Calculated properties

C10H4N2S2 (space group P-1, triclinic), at p = 2 GPa by PET-OMAD-S+D3(BJ) (machine-learned potential) => lowest optical phonon frequency at Γ (imaginary shown as negative) 74.63 cm⁻¹
PbTiAs2O8 (space group P-3, trigonal) by DFT (PBEsol) => atomic volume 13.5 Å3/atom